- a single Mo adatom on Cu(111) with Ga in a quarter of its top layer: transition-state theory on PBEsol with r2SCAN+rVV10's prefactor (remark: not checked against measurements; the added element's arrangement is assumed) per-path rate constant for hopping in the lowest-barrier direction at 25 °C 8.9e+09 s⁻¹, per-path rate constant for hopping in the lowest-barrier direction at 100 °C 2.3e+10 s⁻¹